{"formula": "ZrNi₄Ge₂", "sg": "P4₂/mnm, No. 136", "case": "(310) face, without spin polarization", "xc": "LDA", "surface formation energy [J m⁻²]": 2.26}
{"formula": "La₅Se₄S₄", "sg": "I-4, No. 82", "case": "(001) face", "xc": "r²SCAN+rVV10", "surface formation energy [J m⁻²]": 0.59}
{"formula": "BiNb₇Mo₄O₃₂", "sg": "P1, No. 1", "case": "(201) face", "xc": "r²SCAN", "remark": "may be polar", "surface formation energy [J m⁻²]": 0.71}
{"formula": "Y₂O₂(SO₄)", "sg": "C2/c, No. 15", "case": "(310) face", "xc": "r²SCAN+rVV10", "surface formation energy [J m⁻²]": 0.92}
{"formula": "Pt₆Al₃Ge₂Si", "sg": "P2₁, No. 4", "case": "(001) face", "xc": "r²SCAN", "surface formation energy [J m⁻²]": 1.63}
{"formula": "Zn₆SnO₈", "sg": "Fm-3m, No. 225", "case": "(100) face", "xc": "r²SCAN", "surface formation energy [J m⁻²]": 0.73}
{"formula": "SrRu₂Al₂B", "sg": "P4/mmm, No. 123", "case": "(001) face", "xc": "r²SCAN", "surface formation energy [J m⁻²]": 1.13}
{"formula": "SiAsH", "sg": "P3m1, No. 156", "case": "(01-13) face", "xc": "r²SCAN", "remark": "may be polar", "surface formation energy [J m⁻²]": 0.60}
{"formula": "BeGeAs₂", "sg": "I-42d, No. 122", "case": "(102) face", "xc": "r²SCAN", "surface formation energy [J m⁻²]": 0.97}
{"formula": "ordered Ba₀.₅Sr₀.₅As", "sg": "P-62m, No. 189", "case": "(11-21) face", "xc": "r²SCAN", "remark": "may be polar", "surface formation energy [J m⁻²]": 0.71}
{"formula": "Y₂PdAu₃", "sg": "P4mm, No. 99", "case": "(110) face", "xc": "LDA", "surface formation energy [J m⁻²]": 1.18}
{"formula": "V₄Mn₂CoSi", "sg": "R-3m, No. 166", "case": "(01-15) face", "xc": "r²SCAN", "surface formation energy [J m⁻²]": 2.37}
{"formula": "CaLa3Sb4S12", "sg": "P1", "case": "(10-1) surface", "xc": "r²SCAN", "surface formation energy [J m⁻²]": 0.18}
{"formula": "Nb10ZnAl4", "sg": "P2/m", "case": "(100) surface", "xc": "r²SCAN", "surface formation energy [J m⁻²]": 2.36}
{"formula": "ZrSn2", "sg": "Cmcm", "case": "(001) surface", "xc": "r²SCAN", "surface formation energy [J m⁻²]": 0.90}
{"formula": "LiHfRh₄Ga₂", "sg": "P4/mmm, No. 123", "case": "(111) face", "xc": "r²SCAN", "surface formation energy [J m⁻²]": 2.03}
{"formula": "Sr2IrTaO6", "sg": "P21/c", "case": "(112) surface", "xc": "r²SCAN", "surface formation energy [J m⁻²]": 1.61}
{"formula": "Zr₃GaN", "sg": "Cmcm, No. 63", "case": "(010) face", "xc": "r²SCAN", "surface formation energy [J m⁻²]": 2.18}
{"formula": "Sc3TaFe8", "sg": "P-4m2", "case": "(110) surface", "xc": "r²SCAN", "surface formation energy [J m⁻²]": 2.35}
{"formula": "WRe₃Fe₄P₄", "sg": "Pmc2₁, No. 26", "case": "(210) face, without spin polarization", "xc": "r²SCAN", "surface formation energy [J m⁻²]": 2.82}
{"formula": "Zr₂W₃Re", "sg": "R-3m, No. 166", "case": "(21-31) face", "xc": "r²SCAN", "surface formation energy [J m⁻²]": 3.23}
{"formula": "CaNi₉Al₉", "sg": "R3m, No. 160", "case": "(0001) face, without spin polarization", "xc": "r²SCAN", "surface formation energy [J m⁻²]": 0.87}
{"formula": "NiCuSb₂", "sg": "P-3m1, No. 164", "case": "(11-21) face, without spin polarization", "xc": "r²SCAN", "surface formation energy [J m⁻²]": 0.86}
{"formula": "YNi₄Sn", "sg": "F-43m, No. 216", "case": "(311) face, without spin polarization", "xc": "r²SCAN", "surface formation energy [J m⁻²]": 1.61}